{"compound": "ruthenium aluminide", "space_group": "Pm-3m", "system": "pure shear stress on the (123) plane in the [11-1] direction", "method": "DFT-r2SCAN", "remark": "run without spin, though a magnetic state lies lower at the highest stress", "length of the most stretched Ru–Al bond at 0% shear strain [Å]": 2.582, "length of the most stretched Ru–Al bond at 1.4% shear strain [Å]": 2.591, "length of the most stretched Ru–Al bond at 3.5% shear strain [Å]": 2.606, "length of the most stretched Ru–Al bond at 7% shear strain [Å]": 2.637, "length of the most stretched Ru–Al bond at 10.5% shear strain [Å]": 2.675, "length of the most stretched Ru–Al bond at 14% shear strain [Å]": 2.722}